Computed values

tetragonal InAlP2 in I-42d, under biaxial strain of -3% in the (001) plane by MS-PBEl → mean atomic volume 22.5 A^3/atom
rhombohedral KBiSSe in R3m by r2SCAN → E_f -0.93 eV atom⁻¹
hexagonal ZnTe in P6422, +4.5% shear deformation between [0001] and [1-100] by bond-order (force field) (remark: doubtful: it relaxed to a cell whose proportions differ from the given one's by over 8%) → min. optical phonon freq. at Γ (imag. as negative) 33.71 cm⁻¹
orthorhombic Ca2NiCu in Amm2 by PBEsol (remark: without LO-TO splitting) → maximum zone-center phonon frequency (no LO-TO splitting) 232 cm⁻¹
tetragonal BaSr2Mg in P4mm, lattice parameters set to BaSr2Zn values by HSE06 → calculated energy band gap 0.00 eV
VWIrAu in Pmmm by PBEsol → Hill-averaged Poisson ratio 0.282, polycrystalline longitudinal sound velocity 5.207 km/s, aggregate shear-wave velocity V_S 2.867 km/s, Debye temperature Θ_D from the average sound velocity 389.2 K
cubic BaWF6 in Fm-3m by LDA → min. optical phonon freq. at Γ (imag. as negative) -33.63 cm⁻¹
triclinic TaAs2 in P-1 by r2SCAN → a-axis lattice constant 3.418 Å, cell parameter along the b axis 4.984 Å, lattice parameter c 7.028 Å, density ρ 10.14 g/cm3, mean nearest-neighbour distance 2.601 Å, avg. NN distance (As) 2.569 Å; vs lab value: TaAs2 (NbAs2 type, C2/m): density = 10.34 g/cm³ (X-ray density, X-ray diffraction)
hexagonal Ti6CN5 in P-6m2 by PBEsol → mean atomic volume 9.7 A^3/atom
trigonal Co3Ag2Cu3 in P3m1 by PBEsol → aggregate shear-wave velocity V_S 2.463 km/s, Debye temperature Θ_D from the average sound velocity 355.1 K
cubic RuNi3Al4 in Im-3m by PBEsol → mean atomic volume 12.1 A^3/atom
tetragonal SrCuIn2Sn in I4mm, lattice parameters set to SrAgIn2Sn values by r2SCAN → resistivity ρ at 300 K 14.8 uOhm cm
tetragonal SrCdBiF in P4/nmm, uniaxial strain ∥ [110]: -2% by r2SCAN → mean atomic volume 24.5 A^3/atom
PtSSe in R-3m, +1.8% shear strain between [1-100] and [0001] by rVV10 (remark: without LO-TO splitting) → maximum zone-center phonon frequency (no LO-TO splitting) 310 cm⁻¹
trigonal MgCaNi2P2 in P-3m1 by r2SCAN → E_f -0.80 eV atom⁻¹
InSn in P4/mmm, -2% uniaxial strain along [100] by HSE06 → near-Fermi-level density of states (DOS, window half-width ≈ 0.2 eV) 0.433 states/eV per atom, average electron speed at the Fermi level 12.28 10⁵ m/s
monoclinic Fe5Ge in C2/m by PBEsol → near-Fermi-level density of states (DOS, window half-width ≈ 0.4 eV) 0.851 states/eV per atom, spin polarization near the Fermi level -8.18 %, largest normal-mode wavenumber at the simulation cell's Brillouin-zone center 304.2 cm⁻¹, largest on-site spin moment 2.413 μ_B
tetragonal Ba3Sc2S6 in I4/mmm by PBEsol (remark: without LO-TO splitting) → maximum zone-center phonon frequency (no LO-TO splitting) 409 cm⁻¹
stannite Cu2CdGeSe4 in I-42m, -3.6% biaxial strain in the (001) plane by r²SCAN+rVV10 → mean atomic volume 22.2 A^3/atom
tetragonal SnGe2Si5 in I-42m by GFN1-xTB (tight binding) (remark: doubtful: the gap is so narrow that the bands may be crossed or inverted) → calculated energy band gap 0.12 eV
rhombohedral BaMgCu2 in R-3m by PET-OMat-S (machine-learned potential) → E_f -0.08 eV atom⁻¹
rhombohedral KHI2 in R-3m by PBEsol → E_f -0.88 eV atom⁻¹
Ga2Al2N3P in Cmm2, +0.5% biaxial strain in the (001) plane by MS0 → mean atomic volume 13.0 A^3/atom
cubic Y2CuIn in Fm-3m by LDA → min. optical phonon freq. at Γ (imag. as negative) 46.12 cm⁻¹